DFT results

Formula	Space group	System	Functional	Remark	Result
reaction of H3PO4 with VO(OH)2–OVO(OH)2 (model compound for V2O5) that cleaves the V–O linkage in aqueous solution	-	3 further explicit waters, etchant at 1 mol/L, a path on which the metal first binds the new group	r2SCAN-D4/SMD//B3LYP-D4	this method missed its lab check; includes the metal's uptake of water; the metal may hold too few waters; forms with a further bridge, which can be much lower, were left out	ΔG_RC relative to isolated reactants (T = 25 °C) 17.2 kJ mol⁻¹; activation free energy from the separated reactants to the first transition state (V–O bond formation) at 25 °C 38.5 kJ mol⁻¹; relative Gibbs energy of intermediate 1 (bond intact, new group other than H2O on the metal center, 25 °C, separated reactants = 0) -7.6 kJ mol⁻¹; ΔG of the second intermediate vs. separated reactants (bond intact, new ligand other than H2O on the metal, 25 °C) 36.1 kJ mol⁻¹; ΔG(TS3, V–O cleavage) vs. separated reactants at 25 °C 44.2 kJ mol⁻¹; product-complex free energy at 25 °C, referenced to the free reactants 18.0 kJ mol⁻¹
Rh	Fm-3m	intrinsic stacking fault on (111), under 3% tensile strain along the plane's normal, counting the work against that constant stress	PBEsol on r2SCAN geometries	not checked against measurements	planar fault energy 209 mJ/m²
a-InGaZnO4 obtained at a quenching rate of 3 K ps⁻¹	-	H atom (neighbours In at 1.84 Å (which has 3 O), In at 1.96 Å (5 O); nearest O at 2.65 and 2.68 Å) at an O vacancy holding two H (charge +2; as one H on metal and a hydroxyl; the missing O was bonded to 2 In and 1 Zn; nearest metals In at 2.1 Å, Zn at 2.1 Å, In at 2.2 Å, Ga at 2.9 Å and Zn at 3.4 Å)	LAK on r2SCAN geometries	such values missed their lab check, which had only other elements; a learned potential made the glass	nuclear quadrupole coupling constant C_Q of ²H 0.063 MHz; asymmetry parameter η of the electric field gradient tensor 0.23
(2×2)-O_hcp/Ru(0001) at θ_O = 0.25	-	C atom (in C2H6N; bonded to 3 H and N; C-N 1.46 Å) of the adsorbed product of the step Ti(NMe2)4 → Ti(NMe2)3* + NMe2*, coverage 0.99 per nm²	r2SCAN ΔSCF on r2SCAN+rVV10 geometries	not checked against measurements; the product may have lower forms	XPS chemical shift of C 1s relative to carbon bonded to 3 H and N in gaseous tetrakis(dimethylamido)titanium, corrected by adding the adsorbate-free substrate's work function -0.15 eV; initial-state part of the C 1s shift (relative to C bonded to 3 H and N in gaseous Ti(NMe2)4, after adding the adsorbate-free surface's work function) 2.34 eV; final-state (screening) part of the C 1s shift (relative to C bonded to 3 H and N in gaseous Ti(NMe2)4, after adding the adsorbate-free surface's work function) -2.49 eV
Si0.5Ge0.5(100) (2×1) reconstruction with one H on each atom of the dimers	-	etch step (*Ge)(*Si)SiH2 + H(g) → (*Si)SiH3 + *Ge• (H• breaking the Si-Ge back bond, from the Si side; once the site has reacted with 1 H2), at a site where one Si atom starts bonded to H at 1.49, H at 1.49, Si at 2.35, Ge at 2.39 Å, 1.22 nm² cell	rev-vdW-DF2//r2SCAN+rVV10	not checked against measurements; one random arrangement of the alloy	reaction energy from the separated reactants to the product -1.32 eV
the gas-phase dissociative electron attachment e⁻ + SiH2Et → SiH2 + C2H5⁻	-	-	ωB97M-V//ωB97X-D3(BJ)	not checked against measurements	thermochemical threshold E_th(0 K) 2.72 eV
amorphous mixed oxide of indium, gallium and zinc in the atomic proportions 2:1:3	-	O atom (bonded to 1 In, 1 Ga and 2 Zn; to 2 In and 2 Zn without the defect; 2.79 Å from the defect) at an O vacancy (charge +2; the missing O was bonded to 1 In and 2 Zn; nearest metals Zn at 2.2 Å, Zn at 2.3 Å, In at 2.4 Å, Zn at 3.1 Å and In at 3.1 Å)	r²SCAN	not checked against measurements; a learned potential made the glass; without the cell's charged background, about 0.2 eV higher per unit of positive charge; with the core hole its sign may differ	O 1s binding energy shift in the initial-state approximation, relative to the O mean in the pristine film -0.37 eV; initial-state O 1s core-level binding energy shift relative to the same atom in the defect-free structure 0.31 eV
Ce:ZrO2 in the antipolar Pbca phase, 6.25 cation% Ce	-	clamped to the polar phase's (111) plane at 0% biaxial strain, in its own lowest orientation, one quasi-random Zr30Ce2O64 cell	r2SCAN+rVV10	-	V per cation 34.20 Å³; mean in-plane stress (tensile positive) 0.7 GPa
gaseous GeMe3(NSi2H6)	-	name: (disilylamino)trimethylgermane	ωB97X-D3(BJ)	-	center–ligand internuclear distance R(Ge–C) 1.947 Å; r(Ge-N) 1.865 Å; angle C-Ge-C 111 °; C-Ge-N bond angle (min.) 107 °; maximum C-Ge-N angle 108 °
Si–Si bond rupture in aqueous medium with HCl as the etching species (silicon represented by the cluster Si(SiH3)(OH)2–SiH3)	-	3 further explicit waters, etchant at 1 mol/L, its parts already together, direct path with no adduct	ωB97M-V/SMD//B3LYP-D4	this method missed its lab check; the change with temperature is unreliable	Gibbs free energy barrier at 80 °C (largest rise from the reactants or any preceding minimum) 115.5 kJ mol⁻¹; log10 k (Eyring, per bond, k in s⁻¹, 80 °C, 1 M preassociated etchant) -4.2
WSi2	I4/mmm	C11b structure, under a constant hydrostatic pressure of 4 GPa, in tension along [100], other stresses relaxed, stress and strain counted from the hydrostatic state	GGA-PBEsol	past the first instability in r2SCAN	true tensile stress at 14.2% strain 38.0 GPa; true tensile stress at 15% strain 37.9 GPa; true tensile stress at 15.6% strain 37.1 GPa; true tensile stress at 16.2% strain 35.7 GPa; true tensile stress at 17.5% strain 32.8 GPa
amorphous In-Ga-O with In:Ga = 3:1	-	O atom (bonded to 4 In; 3.19 Å from the defect) at an O vacancy holding one H (charge -1; as H on metal; the missing O was bonded to 1 In and 2 Ga; nearest metals Ga at 1.8 Å, In at 2.0 Å, Ga at 2.7 Å, Ga at 3.0 Å and Ga at 3.5 Å)	r²SCAN	not checked against measurements; a learned potential made the glass; it may ionize in a larger cell; metals trap two of the electrons, and in HSE06 such forms are almost never as stable as charge +1; without the cell's charged background, about 0.2 eV higher per unit of positive charge; with the core hole its sign may differ	O 1s binding energy shift in the initial-state approximation, relative to the O mean in the pristine film -0.43 eV; initial-state O 1s core-level binding energy shift relative to the same atom in the defect-free structure -0.15 eV
rutile TiO2 with 4 interstitial H and 1 Ti vacancy in 16 formula units	-	lowest arrangement found, stress-free, space group C2/m, the ideal rutile cell's axes a ≤ b, single domain at 0 K and fixed strain	LDA	the same calculation in r2SCAN+rVV10 missed its lab check; functionals disagree on whether it's polar; undoped rutile TiO2 comes out much too soft	differential permittivity along c averaged over fields from −1 to +1 MV/cm 188; induced polarisation along the c axis at 1 MV/cm 16.52 μC/cm2; c-axis energy storage density (ESD) at 1 MV/cm 7.56 J/cm³
the gas-phase dissociation ZnMe(CH2tBu) → Zn(CH2tBu) + CH3	-	-	PBE0-D3(BJ)//ωB97X-D3(BJ)	not checked against measurements	BDE at 0 K 3.00 eV
hexagonal GaN	-	N-site vacancy neighboring In at the Ga position, net spin 0 μB at charge +1 and 1 μB at charge 0	r²SCAN	one charge would lose its carrier to a band	generalised configuration coordinate offset ΔQ between the +1 and 0 charge states 2.56 amu^½ Å; maximum ionic displacement between the +1 and 0 charge states 0.14 Å
β-Si3N4(0001) with 6.0 NH2 and 6.0 NH per nm²	-	gain peak (mostly the rock of CH3 bonded to O) in the infrared difference spectrum (after less before, reacting groups only, field normal to the surface, 20 cm-1 line width) of the step N-H* + Hf(OMe)4 → N-Hf(OMe)3* + MeOH, 1.5 nm² cell	r2SCAN+rVV10	not checked against measurements; the product may have lower forms	IR intensity increase ΔI per cell, as one line of the same peak height 49 km/mol
amorphous mixed oxide of indium, gallium and zinc in the atomic proportions 2:1:1	-	O atom (bonded to 1 In and 2 Ga at 1.80 to 2.02 Å), defect-free, quenched sample 4	HSE06 on r2SCAN geometries	such values missed their lab check; a learned potential made the glass	C_Q(¹⁷O) 4.89 MHz
non-crystalline Ga2O3	-	interstitial H (charge -1; with two electrons trapped on metals)	r²SCAN	not checked against measurements; a learned potential made the glass; without the cell's charged background, about 0.2 eV higher per unit of positive charge; with the core hole its sign may differ; most sites include a lasting rearrangement of the glass; most sites are probably less stable than at charge +1	average over 16 defect sites of the mean initial-state O 1s core-level binding-energy shift of non-hydroxyl O atoms within 4 Å of the defect, relative to the same atoms without the defect -0.11 eV; O 1s core-level shift ΔE_B in the initial-state approximation, averaged over O within 4 Å of the defect excluding hydroxyl groups and referenced to those atoms without the defect (lowest value among 16 sites) -0.32 eV; initial-state O 1s binding energy shift (averaged over non-hydroxyl O within 4 Å of the defect, relative to the same atoms in the defect-free structure, maximum of 16 sites) 0.05 eV
amorphous mixed oxide of indium, gallium and zinc in the atomic proportions 1:1:4	-	O atom (bonded to 1 In and 3 Zn; 2.67 Å from the defect) (the higher in coupling of 2 such) at an O vacancy holding one H (charge -1; as H on metal; the missing O was bonded to 4 Zn; nearest metals Zn at 1.5 Å, Zn at 1.7 Å, In at 2.1 Å, Zn at 2.7 Å and Zn at 3.3 Å)	HSE06 on r2SCAN geometries	such values missed their lab check; a learned potential made the glass; it may ionize in a larger cell; metals trap two of the electrons, and in HSE06 such forms are almost never as stable as charge +1	C_Q(¹⁷O) 2.73 MHz
reaction RhFCl2(g) + e⁻ → RhFCl⁺(g) + Cl⁻(g) + e⁻	-	-	B2GP-PLYP-D3(BJ)//ωB97X-D3(BJ)	not checked against measurements; a ground state's spin is unsure	thermochemical threshold E_th(0 K) 8.93 eV
polar Pca2₁ ZrO2 containing Be on 6.25% of cation sites together with compensating O-site vacancies on 3.12% of O sites	-	stress-free, one quasi-random Zr30Be2O62 cell, single domain, axis 1 the long one and 3 along the polarization as counted from fluorite	r²SCAN	not checked against measurements	elastic stiffness constant C44 71 GPa; elastic stiffness constant C55 68 GPa; elastic stiffness constant C66 99 GPa
ZrCuSiP	P4/nmm	r2SCAN structure	r2SCAN + spin-orbit coupling + Boltzmann transport with a constant mean free path	the same calculation in r2SCAN missed its lab check; a component's sign depends on the scattering that is assumed; so anisotropic that a polycrystal's value can lie far from the mean	ordinary R_H at 295 K (H ∥ a, low-field limit, negative if electron-like) -12.2 ×10⁻¹⁰ m³/C; normal Hall coefficient at 295 K in a weak magnetic field parallel to c (negative for n-type conduction) -0.780 ×10⁻¹⁰ m³/C; low-field ordinary Hall constant at 295 K, averaged over field directions (positive if hole-like) -8.38 ×10⁻¹⁰ m³/C
Si(NH2)2(OH)–NH2 molecule in water	-	before any attack on the bond shown by the dash	ωB97M-V/SMD//B3LYP-D4	-	WBI(Si–N_leaving) 0.83; net atomic charge of the silicon centre from intrinsic atomic orbitals 1.79 e; IAO charge on the leaving N -1.06 e; ε_HOMO -9.306 eV; E(LUMO) (may correspond to a diffuse state) 0.772 eV
Au	Fm-3m, No. 225	Au-site Li at the (111) ISF	r2SCAN (VASP)	not checked against measurements	segregation energy at the site closest to the fault plane (negative = bound) 0.025 eV; ΔE_seg (most favorable site near the fault, negative = segregation favored) 0.002 eV
the aqueous equilibrium [Ag(H2O)5]⁺ + C6H4N3⁻ ⇌ [Ag(C6H4N3)(H2O)] + 4 H2O	-	ligand, in any protonation state: benzotriazole	DLPNO-CCSD(T)/CBS//B3LYP-D4 plus ωB97M-V/SMD solvation with no outer waters	the same calculation in ωB97M-V/SMD missed its lab check; the method's mean absolute error on like measurements is 9.5 log units; a structure keeps a stray imaginary mode	log₁₀ K_bind (25 °C) 13.3
amorphous In-Ga-Zn oxide (In:Ga:Zn = 1:3:2)	-	Ga atom (with a share of the trapped electrons; neighbours O at 1.80, 1.86 and 1.96 Å; nearest metal Ga at 2.47 Å; 1.45 Å from the defect) at an O vacancy (charge 0; the missing O was bonded to 3 Ga; nearest metals Ga at 1.4 Å, Ga at 1.7 Å, Ga at 2.1 Å, Ga at 3.5 Å and Ga at 3.5 Å)	r²SCAN	such values missed their lab check; a learned potential made the glass	quadrupole interaction constant C_Q of the ⁷¹Ga nucleus 20.2 MHz; asymmetry parameter η of the electric field gradient tensor 0.58
Pca21-phase ZrO2 doped with 3.12% La and 3.12% Al (cation-site basis) and containing 1.56% compensating O vacancies (O-site basis)	-	stress-free, one quasi-random Zr30LaAlO63 cell, single domain, axis 1 the long one and 3 along the polarization as counted from fluorite	LDA	not checked against measurements	elastic stiffness constant C44 83 GPa; elastic stiffness constant C55 85 GPa; elastic stiffness constant C66 117 GPa
surface reaction MoI(ads) → Mo(ads) + I(ads) on Mo(321)	-	-	r2SCAN+rVV10//rev-vdW-DF2	the same calculation in rev-vdW-DF2 missed its lab check	barrier height from the adsorbed reactant to the transition state 0.23 eV
gaseous ScCl3(SMe2)⁻	-	doublet, anion of: trichloro(dimethyl sulfide)scandium	ωB97X-D3(BJ)	-	maximum Hirshfeld spin population on a single Cl atom 0.03; Hirshfeld spin population on the dimethyl sulfide ligand 0.10
gaseous CH2⁺	-	cation of: methylene	ωB97M-V//ωB97X-D3(BJ)	-	multiplicity of the electronic ground state 2
gas-phase reaction SiHMe(OEt)2 + NH3 → SiHMe(NH2)(OEt) + EtOH	-	-	ωB97M-V//PBE0-D3(BJ)	not checked against measurements; the barrier from the reactants' complex may be much higher	enthalpy of activation, ΔH‡, at T = 298 K for a single step, with separated reactants as the zero of enthalpy 113.4 kJ mol⁻¹; one-step Gibbs activation energy at 298 K and 1 bar with respect to the free reactants 162 kJ mol⁻¹; one-step Gibbs activation energy at 500 K and 1 bar with respect to the free reactants 196 kJ mol⁻¹; one-step Gibbs activation energy at 700 K and 1 bar with respect to the free reactants 229 kJ mol⁻¹
CaIr3Si7	R-3c	r2SCAN structure	GGA-PBEsol	-	ballistic-limit conductance per cross-sectional area, current crossing the (0001) plane 0.186 ×10¹⁵ S/m²; ballistic-limit conductance per cross-sectional area, current crossing the (10-10) plane 0.268 ×10¹⁵ S/m²; ballistic-limit conductance per cross-sectional area, current crossing the (11-20) plane 0.271 ×10¹⁵ S/m²; ballistic-limit conductance per cross-sectional area, current crossing the (10-11) plane 0.260 ×10¹⁵ S/m²